Computed values

Crystal, Symmetry, Case, Method, Remark, Result
Au1 Li1 S2, No. 12, "(100)-oriented surface, film thickness 13.4 Å", r2SCAN, -, surface energy σ 0.23 J/m²
Ge1 Mo1 Si3 W1, No. 123, "Nb_{W} defect (next to 2 Ge and 8 Si), substituted fraction x = 1/8", r2SCAN, -, lattice constant a 3.237 angstrom; unit cell dimension c 15.87 angstrom; average distance from the dopant site to its 10 nearest neighbors 2.650 angstrom; change in cell volume per atom 0.475 %
ordered NiS0.5Se1.5, No. 12, -, LDA, doubtful: it includes the strain energy of another functional's geometry, E_form -0.33 eV/atom
chalcopyrite AgGaSe2, I-42d, "Rh substituting for Ag, 1 in 8", r2SCAN, doubtful, net spin magnetisation per cell 0.148 Bohr magnetons; maximum local spin moment 0.104 Bohr magnetons
Ag1 Si2 Sr1 Zn1, No. 119, "Al_{Zn} defect, substituted fraction x = 1/5", HSE06, doubtful: it includes the strain energy of another functional's geometry, substitutional energy -0.08 eV
Mg2 Ni3 P1, No. 194, "(10-10)-oriented surface, film thickness 4.2 Å", r2SCAN, -, average distance from each atom to its closest neighbor 2.397 angstrom; distance between the top and bottom atomic planes of the slab 2.933 angstrom; closest atom–atom distance 2.273 angstrom
Pt2 Si3, No. 194, "Rh_{Pt} defect, Rh doping level: 6.25%", r2SCAN+D3(BJ)-ATM+SOC, -, density of electronic states g(E) within roughly 0.4 eV on either side of the Fermi level 0.261 states/eV per atom
MoSi2-type Au2Al, -, "Ag_{Al} defect, substituted fraction x = 1/9", r2SCAN+SOC, -, density of electronic states g(E) within roughly 0.4 eV on either side of the Fermi level 0.242 states/eV per atom
YSc3Cu4, P4/mmm, -, r2SCAN, -, lattice constant a 4.658 angstrom; unit cell dimension c 6.603 angstrom
Co2 Ge2 Sc1 Zn1, No. 164, "Ni_{Co} defect, substituted fraction x = 1/12", r2SCAN, -, lattice constant a 3.973 angstrom; unit cell dimension c 6.285 angstrom; average distance from the dopant site to its 7 nearest neighbors 2.441 angstrom; change in cell volume per atom 0.212 %
V2 W1, No. 164, "(10-10)-oriented surface, film thickness 11.0 Å", HSEsol, -, density of electronic states g(E) within roughly 0.2 eV on either side of the Fermi level 0.787 states/eV per atom
Sr2PtPd3, R-3m, "Zn substituting for Pt, 1 in 4", r2SCAN, -, density of electronic states g(E) within roughly 0.4 eV on either side of the Fermi level 0.411 states/eV per atom
Ag1 O2 Tl1, No. 166, -, r2SCAN, -, E_form -0.55 eV/atom
Cd5 Mg1 Se2 Te4, No. 156, "V_{Cd}^0 defect (site 5 of 5), 36-atom simulation cell", r2SCAN, -, average outward displacement of the defect's nearest neighbors -0.014 angstrom; maximum host-atom displacement 0.159 angstrom
P2 S6 Se10 Sn6 Ti3, No. 8, intermediate pair, HSE06+D3(BJ), doubtful: it includes the strain energy of another functional's geometry, energy of the pair relative to the two isolated defects -0.396 eV
Ag2 Al4 Cu3, No. 44, -, BEEF-vdW, -, density of electronic states g(E) within roughly 0.4 eV on either side of the Fermi level 0.305 states/eV per atom